We ran rev-vdW-DF2 on the transition state for inward diffusion of O at Ti₅Si₃(0001) with mixed Si/Ti termination (between the most favorable on-surface site and the most favorable site in the first 2.15 Å below the surface, 2.1 O atoms/nm²) and found that its largest displacement of a host atom is 0.63 Å and its strain energy of the host lattice is 0.84 eV.

When C_i beneath the ferromagnetic Co(0001) surface (C in its lowest-energy position at depths up to 2.15 Å, 2.1 atoms nm⁻²) is calculated with rev-vdW-DF2, the largest displacement of a host atom is 0.20 Å and the strain energy of the host lattice is 0.60 eV.

When the transition state of nitrogen in-diffusion at the (110) surface of tungsten (N loading 10.5 atoms/nm² (6 per cell), one atom—the most weakly bound—between its preferred sites ≤ 2.15 Å and 2.15–4.3 Å deep, rest of the layer on the surface) is calculated with rev-vdW-DF2, the largest displacement of a host atom (in the cell, from all its N atoms together) is 0.35 Å and the strain energy of the host lattice (in the cell, from all its N atoms together) is 2.67 eV.

We ran rev-vdW-DF2 on Mo(111) with subsurface interstitial N (most favorable subsurface site in the top 2.15 Å for the most weakly adsorbed atom at a coverage of 5.8 N atoms per nm² (3 per supercell), the rest left on the surface) and found that its largest displacement of a host atom (in the cell, from all its N atoms together) is 0.76 Å and its strain energy of the host lattice (in the cell, from all its N atoms together) is 2.30 eV.

We ran rev-vdW-DF2 on subsurface interstitial S under the Si-terminated NbSi2(10-12) surface (1.0 S atoms/nm², most stable site 2.15 to 4.3 Å deep) (remark: metastable, as a structure with a displaced host atom lies over 1 eV lower) and found that its largest displacement of a host atom is 0.83 Å and its strain energy of the host lattice is 3.97 eV.

We ran rev-vdW-DF2 on the transition state for diffusion of B into the Al-terminated Al3Ti(110) surface (1.4 B atoms/nm², between its most stable site on the surface and that up to 2.15 Å deep) (remark: the highest saddle may be that of a move along the surface) and found that its largest displacement of a host atom is 0.45 Å and its strain energy of the host lattice is 0.50 eV.

We ran rev-vdW-DF2 on atomic F on the stepped Ir(211) surface (the most weakly bound atom of an adsorbed layer of 9.6 F atoms/nm² (7 per cell), with the others left on the surface, most stable site) and found that its largest displacement of a host atom (in the cell, from all its F atoms together) is 0.19 Å and its strain energy of the host lattice (in the cell, from all its F atoms together) is 0.66 eV.

We ran rev-vdW-DF2 on the transition state of B penetration into the stepped Ru(101̄5) surface (1.0 boron atoms nm⁻², on the path linking the energetically preferred shallow (≤ 2.15 Å) and deeper (2.15–4.3 Å) subsurface positions) and found that its largest displacement of a host atom is 0.34 Å and its strain energy of the host lattice is 2.16 eV.

When C in a subsurface interstitial site of TiN(100) (1.4 C/nm², most stable site at a depth of 2.15–4.3 Å) is calculated with rev-vdW-DF2 (remark: a host atom moved far off its site), the largest displacement of a host atom is 1.40 Å and the strain energy of the host lattice is 4.91 eV.

We ran rev-vdW-DF2 on the transition state of sulfur in-diffusion at the (110) surface of niobium (between the most favorable on-surface site and the most favorable site in the first 2.15 Å below the surface, 1.6 S atoms/nm²) and found that its largest displacement of a host atom is 1.27 Å and its strain energy of the host lattice is 2.60 eV.

We ran rev-vdW-DF2 on Si-terminated tetragonal MoSi₂(112) with subsurface interstitial F (most favorable subsurface site in the top 2.15 Å for the most weakly adsorbed atom at a coverage of 9.7 F atoms per nm² (8 per supercell), the rest left on the surface) and found that its largest displacement of a host atom (in the cell, from all its F atoms together) is 1.36 Å and its strain energy of the host lattice (in the cell, from all its F atoms together) is 5.80 eV.

When subsurface interstitial H under the Si-terminated ZrSi2(021) surface (axes c < a < b, 1.6 H atoms/nm², most stable site up to 2.58 Å deep) is calculated with rev-vdW-DF2, the largest displacement of a host atom is 0.24 Å and the strain energy of the host lattice is 0.16 eV.

When F* on Al-terminated NiAl(100) (weakest-bound F at 10.6 atoms/nm² (7/cell), most stable site, others still adsorbed) is calculated with rev-vdW-DF2 (remark: metastable, as a structure with a displaced host atom lies lower), the largest displacement of a host atom (in the cell, from all its F atoms together) is 0.71 Å and the strain energy of the host lattice (in the cell, from all its F atoms together) is 0.62 eV.

When interstitial O in the subsurface of Si-terminated Mo₃Si(110) (weakest-bound O at 10.3 atoms/nm² (7/cell), most stable site at 2.15–4.3 Å depth, others still adsorbed) is calculated with rev-vdW-DF2, the largest displacement of a host atom (in the cell, from all its O atoms together) is 0.43 Å and the strain energy of the host lattice (in the cell, from all its O atoms together) is 2.33 eV.